{"compound": "hexagonal tungsten carbide", "space_group": "No. 187", "system": "Brᵢ migration, in its equilibrium configuration Br kicks out a host C atom and occupies its site", "method": "r2SCAN+rVV10 on rescaled r2SCAN geometries", "remark": "not checked against measurements; the small cell strains the interstitial, raising its energy; the small cell strains the saddle, raising its energy; a lower path may have been missed", "3D migration energy barrier Em without zero-point correction [eV]": 6.51, "activation energy for three-dimensional migration including r2SCAN zero-point energy [eV]": 6.51}
{"compound": "hexagonal pentatitanium trisilicide", "space_group": "No. 193", "system": "Arᵢ migration", "method": "RPBE on rescaled r2SCAN geometries", "remark": "not checked against measurements", "3D migration energy barrier Em without zero-point correction [eV]": 5.45, "activation energy for three-dimensional migration including r2SCAN zero-point energy [eV]": 5.45}
{"compound": "TaN", "space_group": "P-6m2", "system": "I migration by the interstitial mechanism, at rest I takes a site of N and pushes that atom out", "method": "RPBE on rescaled r2SCAN geometries", "remark": "not checked against measurements; the small cell strains the interstitial, raising its energy; the small cell strains the saddle, raising its energy; a lower path may have been missed", "3D migration energy barrier Em without zero-point correction [eV]": 6.67, "activation energy for three-dimensional migration including r2SCAN zero-point energy [eV]": 6.66}
{"compound": "hexagonal Al1 C1 Ta2", "space_group": "No. 194", "system": "Bᵢ migration, in its equilibrium configuration B kicks out a host C atom and occupies its site", "method": "DFT-r2SCAN", "remark": "not checked against measurements; the lowest interstitial has a host atom off its site, which may take a high barrier to reach; in the undisturbed crystal it would dissolve less, bind to vacancies more strongly and perhaps move faster; reaching this path from the most stable site may cost more", "3D migration energy barrier Em without zero-point correction [eV]": 4.52, "3D migration energy barrier Em with zero-point correction [eV]": 4.49}
{"compound": "cubic niobium monocarbide", "space_group": "No. 225", "system": "Clᵢ migration, in its equilibrium configuration Cl kicks out a host C atom and occupies its site", "method": "RPBE on rescaled r2SCAN geometries", "remark": "not checked against measurements; the small cell strains the interstitial, raising its energy; the small cell strains the saddle, raising its energy; a lower path may have been missed; reaching this path from the most stable site may cost more", "3D migration energy barrier Em without zero-point correction [eV]": 3.96, "activation energy for three-dimensional migration including r2SCAN zero-point energy [eV]": 3.96}
{"compound": "NbSi2", "space_group": "P6222", "system": "P migration by the interstitial mechanism, on the way P takes a site of Si and pushes that atom out", "method": "r2SCAN+rVV10 on rescaled r2SCAN geometries", "remark": "not checked against measurements", "3D migration energy barrier Em without zero-point correction [eV]": 0.97, "activation energy for three-dimensional migration including r2SCAN zero-point energy [eV]": 0.95}
{"compound": "Mo2C", "space_group": "Pbcn", "system": "N migration by the interstitial mechanism, at rest N takes a site of C and pushes that atom out", "method": "PBEsol on rescaled r2SCAN geometries", "remark": "not checked against measurements; the lowest interstitial has a host atom off its site, which may take a high barrier to reach; in the undisturbed crystal it would dissolve less, bind to vacancies more strongly and perhaps move faster; reaching this path from the most stable site may cost more", "3D migration energy barrier Em without zero-point correction [eV]": 2.82, "activation energy for three-dimensional migration including r2SCAN zero-point energy [eV]": 2.84}
{"compound": "cubic trimolybdenum silicide", "space_group": "No. 223", "system": "Sᵢ migration", "method": "r2SCAN+rVV10 on rescaled r2SCAN geometries", "remark": "not checked against measurements", "3D migration energy barrier Em without zero-point correction [eV]": 0.44, "activation energy for three-dimensional migration including r2SCAN zero-point energy [eV]": 0.42}
{"compound": "cubic nickel disilicide", "space_group": "No. 225", "system": "Nᵢ migration", "method": "DFT-r2SCAN", "remark": "not checked against measurements", "3D migration energy barrier Em without zero-point correction [eV]": 0.39, "3D migration energy barrier Em with zero-point correction [eV]": 0.35}
{"compound": "cubic platinum", "space_group": "No. 225", "system": "Brᵢ migration", "method": "DFT-r2SCAN", "remark": "not checked against measurements; run without spin, though r2SCAN would give the crystal moments; the small cell strains the interstitial, raising its energy; the small cell strains the saddle, raising its energy", "3D migration energy barrier Em without zero-point correction [eV]": 0.48, "3D migration energy barrier Em with zero-point correction [eV]": 0.46}
{"compound": "hexagonal N6 Ta5", "space_group": "No. 193", "system": "Cᵢ migration, in its equilibrium configuration C kicks out a host N atom and occupies its site", "method": "DFT-r2SCAN", "remark": "not checked against measurements; the real crystal is probably full of vacancies, unlike this ideal one", "3D migration energy barrier Em without zero-point correction [eV]": 3.59, "3D migration energy barrier Em with zero-point correction [eV]": 3.56}
{"compound": "hexagonal titanium", "space_group": "No. 194", "system": "Clᵢ migration", "method": "DFT-r2SCAN", "remark": "not checked against measurements", "3D migration energy barrier Em without zero-point correction [eV]": 1.57, "3D migration energy barrier Em with zero-point correction [eV]": 1.55}